Computed values

rhombohedral LaNiGa2 (R-3m, no. 166)
functional: r2SCAN meta-GGA
unsigned quadrupole coupling constant (QCC) of Ga: 11.0 MHz
highest Ga NQR frequency: 5.49 MHz

orthorhombic CaIn2As (Amm2, no. 38)
functional: r2SCAN+rVV10
unsigned quadrupole coupling constant (QCC) of As: 121 MHz
highest As NQR frequency: 65.1 MHz

orthorhombic Y3GeO2 (Immm, no. 71)
functional: r2SCAN meta-GGA
unsigned quadrupole coupling constant (QCC) of O: 1.04 MHz
highest O NQR frequency: 0.296 MHz

triclinic C13H17ClN2O (P-1, no. 2)
functional: r2SCAN+rVV10
unsigned quadrupole coupling constant (QCC) of Cl: 7.13 MHz
highest Cl NQR frequency: 3.64 MHz